Computed values

amorphous In-Zn oxide (In:Zn = 2:1), O atom (bonded to 3 In and 1 Zn; 3.28 Å from the defect) at interstitial H (charge +1; as a hydroxyl; nearest metals Zn at 2.4 Å, In at 2.6 Å, In at 2.8 Å, In at 2.9 Å and In at 3.0 Å) | r2SCAN (remark: such values missed their lab check; a learned potential made the glass; the structure isn't a minimum in HSE06) | quadrupole coupling C_Q of ¹⁷O: 3.31 MHz | field-gradient asymmetry η: 0.79
[Hf(C$_{6}$H$_{4}$NO$_{2}$)(OH)$_{5}$]²⁻(aq), pentagonal bipyramidal, singlet, ligand bound by 1 carboxyl O and 1 ring N; ligand, in any protonation state: picolinate | B3LYP-D4/C-PCM with 12 explicit outer waters | mean bond length from Hf to the ligand's carboxyl O: 2.259 Å | mean bond length from Hf to the ligand's ring N: 2.508 Å | mean bond length from Hf to hydroxide: 2.130 Å | number of hydrogen bonds donated to the outer waters: 1 | number of hydrogen bonds accepted from the outer waters: 10
IrAl (space group Pm-3m), randomly placed W atoms on Ir sites, 2.8 per 100 lattice sites, or 6% of the Ir sites | PBEsol | density: 13.5 g/cm³ | volume change from the perfect crystal with as many sites (uncertain by 0.5 points or more): 0.6 %
adsorbate-free m-ZrO$_{2}$(-111), ligand transfer O* + COF2 → O-COF* + F*, which hands F to a top Zr atom (originally bonded to 6 O), 1.33 nm² cell | ωB97M-V//r2SCAN+rVV10 (remark: not checked against measurements; the ligand ends on another atom) | reaction energy (from the separated reactants to the product): -2.95 eV
Si-O bond cleavage of Si(OH)$_{2}$F-OH by aqueous HF together with HCl, 3 further explicit waters, etchant at 1 mol/L, its parts already together, associative path | LC-ωPBE-D3(BJ)/SMD//B3LYP-D4 (remark: this method missed its lab check) | Gibbs energy of the reactant complex relative to the separated reactants (25 °C): 17.6 kJ/mol | Gibbs energy of the first transition state relative to the separated reactants (Si-F forms and H transfer, 25 °C): 48.9 kJ/mol | Gibbs energy of the first intermediate relative to the separated reactants (adduct, 25 °C): 29.2 kJ/mol | Gibbs energy of the second intermediate relative to the separated reactants (adduct, 25 °C): 15.1 kJ/mol | Gibbs energy of the third transition state relative to the separated reactants (Si-O breaks, 25 °C): 23.5 kJ/mol | Gibbs energy of the product complex relative to the separated reactants (25 °C): -1.1 kJ/mol
F on O's site in amorphous In-Ga-Zn oxide (In:Ga:Zn = 10:1:1), at an O site originally bonded to In at 2.09 Å, In at 2.15 Å, In at 2.18 Å | r2SCAN (remark: a learned potential made the glass; not checked against measurements; one site in one model) | Fermi level, counted upwards from the conduction band minimum, at which the ion takes two electrons and parts into a neutral O vacancy and a distant ion (charge +1): 1.01 eV
clean Si(111)(2×2) with adatoms, band of the wag of AsH2 bonded to Si (one mode per cell) at the reacting site after the step AsH3(g) → AsH2* + H* (at an adatom and the nearest rest atom (bare Si and bare Si)), 1.5 nm² cell | PBEsol (remark: the product may have lower forms) | harmonic wavenumber: 530 cm-1
vapor-phase reaction of the amidinate Rh(Me-amd)(CO) with CH$_{4}$ yielding RhH(Me-amd)(CH$_{3}$)(CO), Me-amd: N,N'-dimethylacetamidinate | ωB97M-V//ωB97X-D3(BJ) | Eckart tunneling factor at the highest transition state (100 °C): 1 | Eckart tunneling factor at the highest transition state (200 °C): 1 | Eckart tunneling factor at the highest transition state (300 °C): 1 | Eckart tunneling factor at the highest transition state (400 °C): 1
wurtzite beryllium monoxide, Zn interstitial (Zn$_\text{i}$), in the lowest form on its migration path | HSE06 (remark: not checked against measurements) | lowest principal value of the elastic dipole (positive if it expands the crystal) (charge +2, Fermi level at the valence band top): 17.5 eV | middle principal value of the elastic dipole (positive if it expands the crystal) (charge +2, Fermi level at the valence band top): 19.4 eV | highest principal value of the elastic dipole (positive if it expands the crystal) (charge +2, Fermi level at the valence band top): 32.0 eV
bare RuAl(110), ordered monolayer of the carboxylic acid C13H26O2 (R-COOH → RCOO* + ½ H2, R = dodecyl), 5.32 molecules per nm², 2 per cell | rev-vdW-DF2 (remark: not checked against measurements; r2SCAN+rVV10's magnetism here may be an artefact) | reaction energy per molecule (from the uncoated surface and the gas, negative if favourable): -2.30 eV | reaction energy per area (from the uncoated surface and the gas, negative if favourable): -12.2 eV/nm² | work function of the uncoated surface: 4.94 eV
zinc monoselenide, Ti atom occupying a Zn lattice site (Ti$_\text{Zn}$), net spin 0 μB at charge +2 and 1 μB at charge +1 | DD-r2SCAN + one-dimensional multiphonon theory with HSE06 coupling (remark: other routes probably dominate; such values missed their lab check badly, and real capture can be far faster) | direct multiphonon capture cross-section at 300 K (hole capture at charge +1): 8.2e-22 cm²
the reaction CH3CHNCH3* → CH3CNCH3* + H* on Al/Cu-terminated θ-CuAl2(101) | harmonic transition-state theory on RPBE//rev-vdW-DF2 | log10 of the forward rate constant in s⁻¹ (200 °C): 7.0 | log10 of the forward rate constant in s⁻¹ (300 °C): 8.2 | log10 of the forward rate constant in s⁻¹ (400 °C): 9.0 | log10 of the backward rate constant in s⁻¹ (300 °C, per site at unit coverages): 6.8 | log10 of the reaction probability per collision from the gas (300 °C): -8.3
(101) face of α-cristobalite (SiO$_{2}$) bearing 4.9 single silanols (≡Si–OH) per square nanometre, reaction La-O-H* + TiCl4 → La-O-TiCl3* + HCl (next cycle's ligand exchange; following O-H* + LaCp3 → O-La(C5H5)2* + CpH and then O-La(C5H5)2* + H2O → O-La(C5H5)(OH)* + CpH and then O-La(C5H5)(OH)* + H2O → O-La(OH)2* + CpH; the grafted La is bonded to two O and two OH of the surface), 1.63 nm² cell | r2SCAN+rVV10 (remark: the starting surface has a lower form; so low a frequency is only rough) | lower bound on the transition state's imaginary frequency: 189 cm-1
the gas-phase ligand exchange HfCl4 + Ga(CH3)3 → Hf(CH3)Cl3 + Ga(CH3)2Cl | PW6B95-D3(BJ)//ωB97X-D3(BJ) (remark: not checked against measurements) | reaction enthalpy at 298 K: 33.7 kJ/mol
β-Si3N4(0001) with 6.0 NH2 and 6.0 NH per nm², etch step (*N)2(*NH)SiCl + H2O(g) → (*N)2(*NH)Si(OH) + HCl(g) (H2O replacing Cl), 1.50 nm² cell | HSE06-D3(BJ)//r2SCAN+rVV10 with a CCSD(T) cluster correction (remark: not checked against measurements; a better way to the gas may need less) | desorption energy of the gaseous product: 0.13 eV
an O vacancy near the interface of HfO2 on Ge(001), 0.2 Å into the amorphous HfO2 from interface 2, the lower (001) face of Ge against HfO2, at a site bonded to 2 Ge + 1 Hf | HSE06 (remark: one site in one model; includes a wider rearrangement of the stack; the carrier is trapped on other atoms nearby; this method missed its lab check) | effective correlation energy U (charge 0): 2.21 eV